Simulation summary

MgSn₃O₄ (magnesium tin oxide), neutral vacant tin site (Va_Sn) (site 1 of 2) in a sheet, supercell of 32 atoms
functional: PBEsol
remark: doubtful
ionization energy: 4.79 eV

Al₂PAs(110) (space group I-42d, No. 122), 3.9 Å thick film
functional: PBEsol
ionization energy: 5.86 eV

BaNa₂SiSe₄(100) (space group I-42m, No. 121), 7.4 Å thick film
functional: HSE12s
ionization energy: 6.49 eV

Hf₄ZrSe₁₀ (hafnium zirconium selenide) (space group C2/m, No. 12), sheet, 1 ML
functional: HSE06+D3
ionization energy: 6.12 eV

MgCaP₂Se₆, neutral magnesium-on-selenium antisite (Mg_Se) in a sheet, supercell of 30 atoms
functional: r2SCAN
remark: doubtful
ionization energy: 5.76 eV

InAlSe₂ (indium aluminum selenide) (space group R3m, No. 160), (11-20)-oriented surface, 5.6 Å thick film
functional: HSE06
ionization energy: 5.33 eV

indium oxide(11-20) (space group R-3, No. 148), 11.1 Å thick film
functional: HSE03
ionization energy: 7.55 eV
experiment: In2O3 (Ia-3): ionisation energy 8.15 eV

Hg₂ZnSe₃ (mercury zinc selenide) (space group P3m1, No. 156), (11-20)-oriented surface, 10.5 Å thick film
functional: PBEsol
ionization energy: 5.39 eV

Sb₂AsS₂, sheet
functional: GAM
ionization energy: 4.39 eV

CdRb₂SbH(010) (space group P2₁/m, No. 11), 7.1 Å thick film
functional: vdW-DF2
ionization energy: 3.21 eV

In3P2As (space group Cc), (010) surface, 12.6 Å film
functional: LDA
ionization energy: 5.16 eV

Rb2HfCl6, (10-11) film, about 12 Å thick ({111} on the underlying cubic axes), with Tl for the outermost Rb
functional: r2SCAN
ionization energy: 7.81 eV